First-principles data

Compound	Case	Functional	Remark	Log10 of the permeability in mol/(m s Pa) (dilute gas, 25 °C, median over 5 cells)	Log10 of the permeability in mol/(m s Pa) (dilute gas, 200 °C, median over 5 cells)	Log10 of the permeability in mol/(m s Pa) (dilute gas, 400 °C, median over 5 cells)
amorphous organosilicate dielectric (SiCOH) averaging 0.33 methyl groups per silicon atom (simulated as Si30C10O55H30)	one triplet O2 molecule	transition-state theory on r2SCAN+rVV10	not checked against measurements; the glass is a bond-switching model; the search can miss sites where the gas takes an electron or reacts; uncertain by an order of magnitude or more; a real film may be far more permeable; in some cells what the saddle joins is unconfirmed, or the top is approximate, as no saddle converged	-19.6	-17.7	-16.7